{"formula": "beta-HgS", "sg": "F-43m", "xc": "PBEsol", "highest Γ-point phonon frequency of the simulation cell [cm^-1]": 271.2}
{"formula": "ordered Ag2Si0.5Ge0.5Te3", "sg": "Cm", "xc": "r2SCAN", "highest Γ-point phonon frequency of the simulation cell [cm^-1]": 354.5, "formation energy referenced to the Imm2 phases of Ag2GeTe3 and Ag2SiTe3 [meV atom⁻¹]": -1.279}
{"formula": "Na2H2Cl3F", "sg": "Pm", "xc": "r2SCAN", "highest Γ-point phonon frequency of the simulation cell [cm^-1]": 2666}
{"formula": "CrFeF6", "sg": "R-3", "xc": "HSE06", "remark": "not the ground state", "highest Γ-point phonon frequency of the simulation cell [cm^-1]": 667.4, "highest spin moment of any atom [μ_B]": 4.293, "formation energy referenced to the R-3c phases of CrF3 and FeF3 [meV atom⁻¹]": -9.727}
{"formula": "ordered NaIn2I0.5Cl2.5", "sg": "C2/m", "xc": "PBEsol", "highest Γ-point phonon frequency of the simulation cell [cm^-1]": 166.1}
{"formula": "SrPbO2", "sg": "P4mm", "xc": "vdW-DF3-opt1", "highest Γ-point phonon frequency of the simulation cell [cm^-1]": 415.3}
{"formula": "BaSrCu4O6", "sg": "C2/m", "xc": "PBEsol", "remark": "doubtful: differences from other cells or methods may come from unequal k-meshes, smearings or other settings", "highest Γ-point phonon frequency of the simulation cell [cm^-1]": 614.6}
{"formula": "Ba3MgCd2O6", "sg": "C2", "xc": "HSE06", "highest Γ-point phonon frequency of the simulation cell [cm^-1]": 593.1, "formation energy referenced to the P3121 phases of BaMgO2 and BaCdO2 [meV atom⁻¹]": 3.734}
{"formula": "V5Cu", "sg": "P2/m", "xc": "PET-MAD-S 1.6 (machine-learned potential)", "highest Γ-point phonon frequency of the simulation cell [cm^-1]": 277.2}
{"formula": "Ba6ZrO8", "sg": "Fm-3m", "xc": "r2SCAN", "highest Γ-point phonon frequency of the simulation cell [cm^-1]": 543.7}
{"formula": "Sr2SBr2", "sg": "C2/m", "xc": "PET-MAD-S 1.6+D3(BJ) (machine-learned potential)", "highest Γ-point phonon frequency of the simulation cell [cm^-1]": 240.0}
{"formula": "K2Cd2SPo2", "sg": "C2/m", "xc": "r2SCAN", "highest Γ-point phonon frequency of the simulation cell [cm^-1]": 314.2}
{"formula": "AlInGa4P2As4", "sg": "C222", "xc": "HSE06", "highest Γ-point phonon frequency of the simulation cell [cm^-1]": 382.9, "formation energy referenced to the I-4m2 phases of InGa2PAs2 and AlGa2PAs2 [meV atom⁻¹]": 0.377}
{"formula": "CdAsBr", "sg": "P21/m", "xc": "r2SCAN+D3(BJ)", "highest Γ-point phonon frequency of the simulation cell [cm^-1]": 277.5}
{"formula": "ordered Ge0.25Si0.75", "sg": "P2/m", "xc": "optPBE-vdW", "highest Γ-point phonon frequency of the simulation cell [cm^-1]": 484.5}
{"formula": "Y3AlIn2O9", "sg": "Cc", "xc": "r2SCAN", "highest Γ-point phonon frequency of the simulation cell [cm^-1]": 686.8, "formation energy referenced to the P63cm phases of YInO3 and YAlO3 [meV atom⁻¹]": -7.597}
{"formula": "YHSSe", "sg": "P21/m", "xc": "r2SCAN", "highest Γ-point phonon frequency of the simulation cell [cm^-1]": 2675}
{"formula": "cassiterite (SnO2)", "xc": "PBEsol", "highest Γ-point phonon frequency of the simulation cell [cm^-1]": 733.1}
{"formula": "ordered BaZr0.5Ti0.5O3", "sg": "Fm-3m", "xc": "PBEsol", "highest Γ-point phonon frequency of the simulation cell [cm^-1]": 778.9}
{"formula": "CsAgZnSe2", "sg": "I-4m2", "xc": "HSE06", "highest Γ-point phonon frequency of the simulation cell [cm^-1]": 175.7}
{"formula": "In4Se3S3", "sg": "Cm", "xc": "optPBE-vdW", "highest Γ-point phonon frequency of the simulation cell [cm^-1]": 276.2}
{"formula": "ordered Sr0.5Ca0.5MoO4", "sg": "I-4", "xc": "r2SCAN", "highest Γ-point phonon frequency of the simulation cell [cm^-1]": 902.2, "formation energy referenced to the I41/a phases of SrMoO4 and CaMoO4 [meV atom⁻¹]": 8.058}
{"formula": "KAlBiH", "sg": "P3m1", "xc": "HSE06", "highest Γ-point phonon frequency of the simulation cell [cm^-1]": 1593}
{"formula": "IBrCl2", "sg": "Cm", "xc": "HSE06+D3(BJ)", "remark": "doubtful: this method may have relaxed the cell to another structure than the given one", "highest Γ-point phonon frequency of the simulation cell [cm^-1]": 361.0}
{"formula": "Zn2GeSe4", "sg": "I-42m", "xc": "PBEsol", "highest Γ-point phonon frequency of the simulation cell [cm^-1]": 272.3}
{"formula": "ordered HgS0.2Se0.2Te0.6", "sg": "Cm", "xc": "r2SCAN", "highest Γ-point phonon frequency of the simulation cell [cm^-1]": 230.8}
{"formula": "MgZn2O3", "sg": "Immm", "xc": "HSE06", "highest Γ-point phonon frequency of the simulation cell [cm^-1]": 605.6}
{"formula": "ZnCdSeTe", "sg": "R3m", "xc": "PBEsol", "highest Γ-point phonon frequency of the simulation cell [cm^-1]": 189.8}
{"formula": "Ag2AcScSe4", "sg": "P2/m", "xc": "PBEsol", "highest Γ-point phonon frequency of the simulation cell [cm^-1]": 220.2}
{"formula": "CaZn2SiGe", "sg": "Cmcm", "xc": "PET-MAD-S 1.6 (machine-learned potential)", "highest Γ-point phonon frequency of the simulation cell [cm^-1]": 360.8}
{"formula": "NiCu2Ag", "sg": "P2/m", "xc": "r2SCAN", "remark": "doubtful", "highest Γ-point phonon frequency of the simulation cell [cm^-1]": 265.8, "formation energy referenced to the R-3m phases of NiCu3 and NiAg3 [meV atom⁻¹]": 99.58}
{"formula": "ordered BeTe0.75Se0.25", "sg": "Amm2", "xc": "r2SCAN+D3(BJ)", "highest Γ-point phonon frequency of the simulation cell [cm^-1]": 531.2, "formation energy referenced to the P42/mnm phases of BeSe and BeTe [meV atom⁻¹]": 27.15}